Computed values

Within PBEsol, Si: silicon with 1 Al, 1 Si and 1 H added, in charge state +2, structure bc3c11 is found to have an energy relative to the initial configuration of 0.85 eV.